PBEsol gives Cd3Hg2STe4 (P1) a calculated HOMO-LUMO energy gap ΔEHL of 0.000 eV. PBEsol gives Ag4Zn5Al(110) surface (No. 123) (5.9 Å thick film) (remark: doubtful) a near-Fermi-level density of states (DOS, window half-width ≈ 0.2 eV) of 0.351 states/eV per atom. r²SCAN gives a neutral K vacancy in KScSeTe (R3m) (28-atom cell, from the pure elements) an E_f of 2.59 eV. PBEsol gives substitutional Sc on the Sr site in cubic perovskite CsSrF3 (substituted fraction x = 1/8) (remark: doubtful: the moment doesn't fit the electron count, so bands are partly filled on this k-mesh) a total spin moment per cell of 0.745 μ_B and a largest atomic spin magnetic moment of 0.295 μ_B. LDA predicts that a neutral Ta vacancy (next to 4 Mo and 10 Ta) in Ta3Mo (P4/nmm) (32-atom cell, Ta-rich) (remark: doubtful: it includes the strain energy of another functional's geometry) has an E_f of 4.35 eV. PBEsol predicts that Cu substituting for Fe (next to 4 Fe, 4 Ni and 4 Pt) in Fe3CoPt2Ni2 (Pmmm) (1 in 12) has a near-Fermi-level density of states (DOS, window half-width ≈ 0.4 eV) of 0.867 states/eV per atom, a spin polarization P close to the Fermi level of -36.55 %, a total spin moment per cell of 45.8 μ_B and a largest atomic spin magnetic moment of 2.905 μ_B. r²SCAN predicts that a neutral Al vacancy in FeAl (No. 74) (36-atom supercell, Fe-rich conditions) (remark: doubtful: it includes the strain energy of another functional's geometry) has an E_f of 1.60 eV. r²SCAN predicts that Ru2NiPtAl4 (Cmmm) has an average volume per atom of 13.1 Å3/atom.